First-principles data

Task: estimate the ωB97M-V//r²SCAN+rVV10 result for MoO2Cl2 adsorbed on a full inhibitor layer of benzoic acid (bound by PhCOOH + OH* → C7H5O2* + H2O; 3.4 per nm²) on a-SiO₂ (4.1 OH/nm²) (1.45 nm² supercell) (remark: not checked against measurements; one patch of a glass that a learned potential made; the slab has a lower form).
Answer: adsorption energy of the intact molecule, negative when bound -0.53 eV

Q: What does transition-state theory on r²SCAN+rVV10 give for W(CO)6 adsorbed on a full inhibitor layer of aniline (bound by aniline → C6H6N* + ½ H2; 2.7 per nm²), less one molecule per cell, on W (110), bare (1.48 nm² supercell) (remark: not checked against measurements; with estimated vibrations)?
A: The lg(k_des/s⁻¹), molecular desorption, T = 150 °C is 12.3.

Q: What does r²SCAN+rVV10 give for the reaction HfCp(NMe2)3 → Hf(C5H5)(NMe2)2* + NMe2* (HfCp(NMe2)3 = (cyclopentadienyl)tris(dimethylamido)hafnium) on H-terminated Ru(0001) with one H atom in every fcc hollow (1.01 nm² supercell) (remark: this method missed its lab check on barriers; a lower, reacted state exists; an approximate top, which may be no true saddle; crowded by its periodic images)?
A: The energy barrier with respect to the adsorbed state is 1.49 eV.

Task: estimate the rev-vdW-DF2//r²SCAN+rVV10 result for MoO2Cl2 adsorbed on aminated m-HfO₂(001) (3.8 μ-NH₂ and 3.8 μ-OH per nm²) (1.06 nm² supercell) (remark: not checked against measurements; the slab has a lower form).
Answer: adsorption energy of the intact molecule, negative when bound -1.52 eV

Task: estimate the transition-state theory on r²SCAN+rVV10 result for (1,3-cyclohexadiene)(p-cymene)ruthenium adsorbed on a full inhibitor layer of bis(dimethylamino)dimethylsilane (bound by SiMe2(NMe2)2 → SiC4H12N* + C2H6N*; 1.1 per nm²), less one molecule per cell, on clean TiN(100) surface (1.78 nm² slab cell, gas phase at 10 Pa) (remark: not checked against measurements; with estimated vibrations).
Answer: log₁₀ of the equilibrium fractional surface coverage of the undissociated molecule at 250 °C, reactions excluded -2.8

Task: estimate the optB88-vdW//r²SCAN+rVV10 result for tricarbonyl(trimethylenemethane)ruthenium adsorbed on a full inhibitor layer of imidazole (bound by imidazole → C3H3N2* + ½ H2; 6.1 per nm²) on bare Cu(111) (1.48 nm² cell) (remark: not checked against measurements).
Answer: adsorption energy of the intact molecule, negative when bound -0.57 eV

Q: What does r²SCAN+rVV10 give for the reaction N-H* + Hf(NEtMe)4 → N-Hf(NEtMe)3* + HNEtMe (Hf(NEtMe)4 = tetrakis(ethylmethylamido)hafnium) on Si₃N₄ (amorphous, 4.3 F and 4.3 NH per nm² of surface) (1.16 nm² supercell) (remark: its edge-sharing tetrahedra may be unusually reactive; one patch of a glass that a learned potential made; the slab has a lower form)?
A: The d(Hf–N) of the new bond in the product is 2.07 Å.

Task: estimate the transition-state theory on optB88-vdW//r²SCAN+rVV10 result for the reaction Mo(C6H6)2 → Mo(C6H6)* + C6H6 on (0001) surface of wurtzite CoO bearing 5.7 bridging OH groups per square nanometre, representing cobalt native oxide (1.40 nm² slab cell, gas phase at 10 Pa) (remark: r2SCAN+rVV10 missed its lab check on sticking probabilities; a lower path may exist; this method nearly closes the oxide's gap).
Answer: activation energy for reaction out of the adsorbed state from the Arrhenius equation at 250 °C 0.76 eV, base-10 logarithm of the unimolecular rate constant from the adsorbed state in s⁻¹ at 250 °C 5.5 and log10 of the reverse rate constant in s⁻¹ at 250 °C 1.5